r2SCAN gives oxygen vacancy in low-density amorphous InGaZnO<sub>4</sub> (5.24 g/cm³) (168-atom model no. 7, E<sub>F</sub> = E<sub>CBM</sub>, chemical potential from ½O<sub>2</sub>) (remark: a learned potential made the glass; not checked against measurements) an E<sub>form</sub> (q = +2, most stable site) of 2.20 eV and an E<sub>form</sub> (q = 0, most stable site) of 2.40 eV.